Calculated properties

1. magnesium zinc telluride Mg3ZnTe4 (#121): r2SCAN static dielectric constant 8.0